HSE06 on r2SCAN geometries predicts that a Zn atom (bonded to 4 O at 1.92 to 2.04 Å) in a-InGaZnO4 at a low density of 4.75 g/cm³ (non-defective cell, melt-quench realization 4) (remark: such values missed their lab check; a learned potential made the glass) has a ⁶⁷Zn NQCC (C_Q) of 28.6 MHz.